Calculated properties

With LDA, we obtain for a neutral missing S atom (v_S) in galena (PbS) (Fm-3m, no. 225) (54-atom simulation cell, S-rich chemical potentials) an E_form of 2.33 eV.
With PBE, we obtain for BaCdO2 (P4/mmm) a VRH shear modulus G of 37.99 GPa, an isotropic Young's modulus in the Voigt–Reuss–Hill (VRH) scheme of 98.43 GPa, an excess enthalpy over a mechanical mixture of Fm-3m BaO and Fm-3m CdO of 180.9 meV/atom, a Hill-averaged Poisson ratio of 0.296, a longitudinal sound velocity v_l (polycrystalline) of 4.533 km/s and a polycrystalline shear wave velocity of 2.441 km/s.
With r2SCAN+rVV10, we obtain for a neutral Al vacancy (site 3 of 5) in Al5P4As (R3m) (70-atom cell, from the pure elements) (remark: doubtful: it includes the strain energy of another functional's geometry) an E_form of 5.47 eV.
Calculations on ordered PbZr0.5Hf0.5O3 (I4/m, no. 87) with PBEsol yield a volume of 13.8 Å³/atom.
In experiments on MoO2 (P21/c), the work function is 5.9 eV (photoemission spectroscopy). With PBEsol, we obtain for a (001) slab of rutile MoO2 (thickness t = 6.4 Å) a work function of 4.51 eV.
With PBE, we obtain for Sr2CoReO6 (I4/m, no. 87) a highest spin moment of any atom of 2.340 Bohr magnetons.
Calculations on neutral Li at an interstitial site (Li_i) in wurtzite BN ((0001) biaxial strain ε = +1.5%, 36-atom cell, B-rich limit) with MACE-MPA-0 (machine-learned potential) yield an E_form of 4.73 eV.
Calculations on a Sb-for-Te substitution (Sb_Te) in rock-salt PbTe (substituted fraction x = 1/16) with PBEsol (remark: doubtful) yield a substitution energy E_sub of 1.10 eV.
Calculations on a (001) slab of CrB-type SrSi (Cmcm, no. 63) (thickness t = 4.1 Å) with PBE yield a work function of 2.43 eV.
With PBE, we obtain for a Si-for-Al substitution (Si_Al) (4-fold site) in CaInAl2As (P3m1, no. 156) (substituted fraction x = 1/12) a length of lattice vector a of 4.397 Å, a unit cell dimension c of 7.325 Å, an average distance from the dopant site to its 4 nearest neighbors of 2.631 Å and a volume change per atom of -0.161 %.
Calculations on N substituting for O in La2O3 (P6/mmm) (1 in 18) with PW91 yield a total spin moment per cell of 1 Bohr magnetons and a highest spin moment of any atom of 0.879 Bohr magnetons.
Calculations on the (11-20) surface of BaTiNi2Sb2 (R3m) (8.5 Å film) with PBEsol yield a mean distance to the closest neighbouring atom of 2.490 Å, a height difference between the highest and lowest nuclei in the film of 7.005 Å and a minimum interatomic distance of 2.220 Å.
With PBE0@PBE, we obtain for a (110) slab of Si2N2O (Cmc21, no. 36) (thickness t = 9.4 Å) a calculated energy gap of 5.92 eV.
With PW91, we obtain for ordered Na0.75Li0.25H (Pm-3m, no. 221) a conduction-band effective mass of 0.64 m₀.
With WC, we obtain for a neutral native O interstitial (O_i) in nichromite (NiCr2O4) (supercell size: 28 atoms) a D(E) averaged from about 0.4 eV below to about 0.4 eV above E_F of 0.446 states/eV per atom, a spin polarisation near the Fermi level of 86.71 %, a total spin moment per cell of 14 Bohr magnetons and a highest spin moment of any atom of 2.638 Bohr magnetons.
With PBE, we obtain for InGaAl2O6 (Cm) a volume of 11.2 Å³/atom.
Calculations on a neutral missing S atom (v_S) in stannite CuZn2GaS4 (supercell size: 32 atoms) with PBEsol yield an average outward displacement of the defect's nearest neighbors of -0.082 Å and a largest atomic shift in the host crystal of 0.630 Å.
Calculations on a (100) slab of NaYBi (I4/mmm, no. 139) (thickness t = 9.0 Å) with PBE yield a surface formation energy of 0.72 J/m^2.
Calculations on the (001) surface of Fe (Fm-3m) (3.4 Å film) with r2SCAN+rVV10 (remark: doubtful) yield a D(E) averaged from about 0.2 eV below to about 0.2 eV above E_F of 2.342 states/eV per atom.
With PBE, we obtain for the (010) surface of Sn2Ge2SeTe3 (Cm) (8.6 Å film) a mean distance to the closest neighbouring atom of 2.776 Å, a height difference between the highest and lowest nuclei in the film of 6.658 Å and a minimum interatomic distance of 2.619 Å.
With PBEsol+D3(BJ), we obtain for a freestanding sheet of GaTeCl (Pnnm, no. 58) (thickness of 2 layers) a valence band maximum below the vacuum level of 6.30 eV.
With PBEsol, we obtain for an As-for-Si substitution (As_Si) (site 2 of 2) in TaTi3Si4 (Pmmm, no. 47) (25% As doping) a D(E) averaged from about 0.4 eV below to about 0.4 eV above E_F of 0.556 states/eV per atom.
With PET-OMAD-S (machine-learned potential), we obtain for Ti3Ta2NbC6 (P2/m) a volume of 10.4 Å³/atom.
With LDA, we obtain for a neutral missing Si atom (Va_Si) (site 4 of 7) in VW4Ge3Si7 (Cm, no. 8) (supercell size: 30 atoms, reference: pure elements) (remark: doubtful: it includes the strain energy of another functional's geometry) an E_form of 3.07 eV.